First-principles data

Within r²SCAN, Sn2PbSiO8 (space group Cmmm) (remark: without LO-TO splitting) is found to have a highest optical phonon frequency at Γ of 786 cm⁻¹.
Within SOGGA, cubic Mg2AlNbO6 (space group Fm-3m) is found to have a lowest zone-centre optic mode frequency (negative when imaginary) of -309.4 cm⁻¹, a relative permittivity εr (electronic contribution, averaged over directions) of 4.775, a n_avg (long-wavelength limit, mean over directions) of 2.185 and a birefringence (ne − no) of 0.000.
InGaAl2N4 (space group P-42m) (+2% biaxial strain in the (001) plane) was studied in GGA-PBEsol, where its calculated lowest direct bandgap equals 1.856 eV.
tetragonal YMn2Sn2 (space group I4/mmm) was studied in r²SCAN (remark: not the ground state; without LO-TO splitting), where its highest optical phonon frequency at Γ equals 208 cm⁻¹.